Simulation summary

* monoclinic HfO2 (space group P21/c), Ba on Hf's site next to Ta on Hf's site, charge 0, spin 1/2, about C1 symmetry, nucleus: Hf with 7 O at 2.03 to 2.23 Å, 2.16 Å from the atom with the most spin: HSE06 (remark: this charge is never the stable one; the isotropic part lacks core polarization) principal component of A(¹⁷⁷Hf) with the smallest absolute value -9.06 MHz, intermediate-magnitude principal value of the ¹⁷⁷Hf hyperfine tensor -9.41 MHz, ¹⁷⁷Hf HFC principal value A$_{ii}$ (greatest in magnitude) -10.8 MHz